Simulation summary

We ran r2SCAN+rVV10 on AgAu3Rb3 (Imm2) and found that its formation energy is -0.15 eV per atom.

We ran hybrid DFT (HSE06) on chalcopyrite BCuSe2 and found that its calculated Eg is 2.38 eV.

When ClF2In2 (I4/mmm) is calculated with r2SCAN+rVV10, the magnetic moment per atom is 0.00 μ_B/atom.

When Al20Rh5Si10Sr4Y (P4/m) is calculated with r2SCAN, with independent particles, the optical constant k of the film at 365 nm is 2.98 and the Re(ñ) of the film at 365 nm is 2.83.

When N2NbZr (I41/amd) is calculated with DFT (r2SCAN), the cell volume per atom is 11.4 Å3/atom.

We ran DFT (r2SCAN) on GaLiMg2Te4 (I-42m) (temperature: 300) and found that its highest principal lattice thermal conductivity (LTC) at room temperature from an r2SCAN phonon BTE calculation is 8.39 W/m·K, its mean κ_lat at room temperature with no phonon–isotope scattering (r2SCAN phonon BTE) is 7.24 W/m·K, its fractional four-phonon contribution to the inverse lifetime of heat-carrying phonons at room temperature from Boltzmann transport theory at the r2SCAN level is 14.5 %, its phonon mean free path at 50% cumulative lattice thermal conductivity at room temperature (BTE, r2SCAN) is 175.0 nm, its lattice contribution to the thermal conductivity along a at room temperature (Boltzmann transport, r2SCAN functional) is 6.39 W/m·K and its lattice contribution to the thermal conductivity along b at room temperature (Boltzmann transport, r2SCAN meta-GGA) is 6.39 W/m·K.

We ran hybrid DFT (HSE06) on Ba2Br6Fe4O10PbSr4 (P-4m2) (carriers: holes) (remark: without spin-orbit coupling) and found that its smallest eigenvalue of the HSE06 hole effective mass tensor is 0.26 m_e, its assured hole density-of-states effective mass (HSE06) is 0.74 m_e, its valence-band Nv*K* at the HSE06 level is 2.6, its assured HSE06 complexity factor for holes is 2.6 and its minimum vertical separation between the two highest valence bands near the VBM (HSE06) is 1.06 eV.

We ran DFT (r2SCAN) on BBe2LiO4 (I-4) and found that its bulk modulus B is 209 GPa.

We ran DFT (r2SCAN) on Be6RuO8 (P-42m) and found that its theoretical density is 3.84 g/cm³, its energy relative to the most stable decomposition products is 211 meV per atom and its cohesive energy per atom is 5.86 eV per atom.

When CsKI2 (P4/nmm) is calculated with r2SCAN+rVV10, the bulk modulus B is 12 GPa.

We ran strained cells' stresses (r2SCAN+rVV10) on GaInTe4Tl2 (P42/mcm) and found that its P-wave modulus M as provided to AMSET is 50 GPa.

When Nb6ON (R-3) is calculated with DFT (r2SCAN), the theoretical density is 8.19 g/cm³, the energy relative to the most stable decomposition products is 92 meV per atom, the cohesive energy per atom is 6.63 eV per atom and the density of states at the Fermi energy is 0.56 per eV per atom.